Computed values

Task: estimate the DFT-r2SCAN result for Ru on the Si site at the (101) twin boundary in C54 TiSi2 (area per solute 0.80 nm², axis convention a < b < c) (remark: not checked against measurements).
Answer: impurity segregation energy at the most favourable site with respect to a substitutional lattice site in bulk TiSi2 (negative = exothermic) -1.10 eV

Q: What does DFT-r2SCAN give for Mn substituting for Si at the coincidence interface of C54 TiSi2(001) with Ta-terminated WC-type TaN(0001) (substituting on the most open Si site, one solute atom per 1.38 nm², matched at 7:19 surface cells, rotated by 4.2°, TaN strained by -1.2% and -1.8%, with a the shortest axis and c the longest) (remark: not checked against measurements; an idealized interface, with no sites tried inside the TaN; may depend strongly on the coverage; the host has moments that may be an artifact)?
A: The energy change on moving the solute from a substitutional site in bulk TiSi2 to the segregation site is -0.70 eV.